Simulation summary

[EAM (force field)] Fe2Pd8Au (space group C2/m), (110) surface, 11.2 Å film: γ_surf = 1.8 J m-2
[LDA] InSc2N (space group No. 194), (10-10) face, t_film = 11.2 Å (remark: doubtful: it includes the strain energy of another functional's geometry): γ_surf = 2.0 J m-2
[r²SCAN] Mg4Au3Ga (space group P4/mmm), (110) surface, 6.9 Å film: γ_surf = 0.8 J m-2
[MACE-MPA-0 (machine-learned potential)] AuPtScMg (space group No. 216), (110) face, t_film = 11.5 Å: γ_surf = 1.0 J m-2
[r²SCAN] Ni3Pd4Co (space group No. 156), (11-20) face, t_film = 5.3 Å: γ_surf = 1.8 J m-2
[MACE-MPA-0 (machine-learned potential)] ZnMg2N2 (space group No. 12), (100) face, t_film = 9.3 Å: γ_surf = 1.4 J m-2
[Stillinger-Weber (force field)] ordered Cd0.8Hg0.2S (space group No. 44), (100) face, t_film = 8.3 Å: γ_surf = 0.9 J m-2
[PBEsol] TlF3 (thallium(III) fluoride) (space group No. 62), (010) face, t_film = 7.1 Å: γ_surf = 0.2 J m-2
[r²SCAN+rVV10] Ni2PdGe2 (space group No. 6), (010) face, t_film = 5.5 Å: γ_surf = 1.7 J m-2
[LDA] ZnAgAu6Ba2 (space group No. 12), (010) face, t_film = 13.8 Å: γ_surf = 0.9 J m-2
[r²SCAN] In3Rh2Ir (space group No. 65), (010) face, t_film = 6.6 Å: γ_surf = 1.4 J m-2
[AM05] In2Pd7Ba3 (space group No. 12), (100) face, t_film = 14.0 Å (remark: doubtful: it includes the strain energy of another functional's geometry): γ_surf = 1.0 J m-2